Computed values

According to RPBE//rev-vdW-DF2, the H-transfer step from adsorbed CH2N to the Ru(10-11) surface, CH2N* → HCN* + H* has a forward barrier Ea,fwd, referenced to the adsorbed reactant of 0.54 eV.
At the HSE06-D3(BJ)//r²SCAN+rVV10 level, the etch step (*O)3SiH + HF(g) → (*O)2SiHF + *OH (HF breaking the Si-O back bond) on α-cristobalite SiO2(101) with 4.9 single silanols per nm² (1.63 nm² cell) (remark: not checked against measurements) shows an initial-state adsorption energy Ead (negative for binding) of -0.64 eV, a ΔE (separated reactants → product) of 0.09 eV and a reaction energy from separated reactants to product at the most favorable site found of -0.33 eV.
According to DFT-HSE06, the Vac_Zn–Vac_Zn complex in InGaZnO4 (space group P2/m) (Ga and Zn ordered in rows, charge -1, spin 1/2, about C1 symmetry, nucleus: In with 5 O at 2.09 to 2.18 Å, 3.23 Å from the atom with the most spin) (remark: the isotropic part lacks core polarization) has a Fermi contact hyperfine parameter a of ¹¹⁵In of -6.16 MHz and a b(¹¹⁵In) (A∥ = a + 2b) of 0.75 MHz.
According to DFT-r2SCAN, B_i in zircon-type HfSiO4 (lowest-energy structure on the migration pathway) (remark: not checked against measurements) has a min eig(Pij), elastic dipole tensor, q = +3, EF − E_VBM = 0 (positive for expansion) of 3.3 eV, an intermediate principal value of the elastic dipole tensor (positive = expansive) for charge state +3, Fermi level at the VBM of 8.4 eV and a highest principal component of the elastic dipole tensor, P_max (charge state +3, Fermi level at the valence band maximum, positive for expansion of the host) of 12.9 eV.
At the ωB97M-V//ωB97X-D3(BJ) level, gaseous CI2 (name: diiodomethylene) shows an I 5p contribution to the orbital from which the electron is removed in vertical ionisation of 46 %, a C 2p contribution to the orbital from which the electron is removed in vertical ionisation of 36 %, a C 2s contribution to the orbital from which the electron is removed in vertical ionisation of 16 % and an RMS radius of the orbital vacated by vertical ionization of 2.0 Å.
According to ωB97M-V/SMD//B3LYP-D4 with no outer waters, the ligand exchange reaction [Co(H2O)6]³⁺ + C3H3N2⁻ → [Co(C3H3N2)(H2O)5]²⁺ + H2O in water (ligand, in any protonation state: imidazole) (remark: this method missed its lab check; the method's mean absolute error on like measurements is 8.1 log units; a ligand is largely a radical, so the oxidation state is only formal) has a log10 K_assoc at T = 25 °C of 37.5 and a ΔG° of reaction at 25 °C of -214.1 kJ mol⁻¹.
At the RPBE//r²SCAN+rVV10 level, O-covered Al(110) at a coverage of 4.4 O atoms/nm², starting from the clean surface (0.90 nm^2 surface supercell) (remark: a rebuilt layer, which a real surface needn't reach; r2SCAN+rVV10 missed its lab check on level shifts) shows a Φ of 4.03 eV and a ΔΦ relative to the unmodified surface of 0.00 eV.
According to HISS, O added to a threefold-coordinated Si atom (bonded to three C) near the interface of SiO2 with the polar surfaces of 4H-SiC (at a depth of 0.8 Å in 4H-SiC, measured from interface 1 between its Si face (0001) and SiO2) (remark: one site in one model; a metastable level in HSE06; a lower structure may be missing; the passivant also bonds to other atoms; the same calculation in HSE06 missed its lab check) has a (0/-1) charge transition level above the VBM of 4H-SiC of 0.76 eV.
According to DFT-r2SCAN, a Ga atom (bonded to 4 O; 3.95 Å from the defect) at an O vacancy (charge +2; the missing O was bonded to 1 Ga and 3 Zn; nearest metals Zn at 2.1 Å, Ga at 2.3 Å, Zn at 2.5 Å, Zn at 2.6 Å and Zn at 3.1 Å) in amorphous In-Ga-Zn oxide (In:Ga:Zn = 1:3:6) (remark: such values missed their lab check; a learned potential made the glass; includes a lasting rearrangement of the glass) has a ⁷¹Ga C_Q of -11.5 MHz and a η (EFG) of 0.51.
According to LAK, interstitial hydrogen in an a-Al2O3 stack contacted on both sides by TiN(001) electrodes, with an O excess of 5.2 nm⁻² (2.5 angstrom from the electrode's outer atomic plane at interface no. 1, 8.6×10¹³ per square centimetre) (remark: one site in one model; not checked against measurements) has a defect formation energy for electrons exchanged with the electrode Fermi level, with respect to H2 molecules of -0.04 eV.
According to DFT-r2SCAN, F at the coincidence interface of Ir(111) with β-Si3N4(0001) (most stable site, one solute atom per 1.60 nm², matched at 25:3 surface cells, rotated by 30°, Si3N4 strained by 3.2% and 3.2%) (remark: an idealized interface, with no sites tried inside the Si3N4) has a distance from the F solute to the nearest Si atom of 1.63 Å, an atoms-in-molecules (AIM) charge of the F solute atom of -0.91 e and a F solute Voronoi volume of 15.0 Å³.
According to ωB97M-V/C-PCM//B3LYP-D4, the aqueous cleavage of the In-O bond of In(OH)2(H2O)-OSn(OH)3 (a cluster model of an oxide of In, Ga, Zn or Sn, such as IGZO or ITO) by oxalic acid (1 M etchant, 3 more waters treated explicitly, bond from the metal to the incoming group forms first) (remark: this method missed its lab check; includes the metal's uptake of water; the metal may hold too few waters; forms with a further bridge, which can be much lower, were left out) has a complexation free energy at 25 °C (reactant complex minus separated reactants) of 12.8 kJ mol⁻¹, a ΔG_TS1 relative to the sum of the isolated reactants (In–O bond making, T = 25 °C) of 53.9 kJ mol⁻¹, a G_rel of the 1st intermediate (intact bond, new metal-bound group other than H2O, T = 25 °C, referenced to separated reactants) of -45.9 kJ mol⁻¹, a ΔG(IM2) relative to isolated reactants (bond unbroken, new metal-bound group other than H₂O, T = 25 °C) of -75.9 kJ mol⁻¹, a G_rel of the 3rd TS (In-O bond-breaking step, T = 25 °C, zero at isolated reactants) of -35.0 kJ mol⁻¹ and a relative free energy of the product complex (PC) at 25 °C, with the sum of the isolated reactants set to zero of -35.4 kJ mol⁻¹.